Computed values

compound & space group & system & functional & remark & surface energy [J m⁻²] \\
\hline
Sr$_{3}$MgCdSb$_{2}$Te$_{2}$(113) slab & P2/m & - & r2SCAN+rVV10 & - & 0.57 \\
Rb$_{4}$La$_{4}$Ta$_{6}$ReSbO$_{28}$(11-1) slab & Cm & - & r2SCAN & may be polar & 0.79 \\
MgPdIn(211) slab & F-43m & - & r2SCAN & - & 0.91 \\
Na5Fe6O12 & P-1 & (01-2) surface & r2SCAN+U+rVV10 & - & 0.85 \\
Sc2Hf3N6 & C2/m & (10-1) surface & r2SCAN & - & 1.34 \\
Lu$_{5}$CdSc$_{5}$SiO$_{18}$(110) slab & Pc & - & r2SCAN & - & 1.26 \\
ZnBeTe$_{2}$(100) slab & Pmc2$_{1}$ & - & r2SCAN & - & 0.31 \\
KCd$_{26}$Se$_{26}$I(110) slab & F-43m & - & r2SCAN & - & 0.32 \\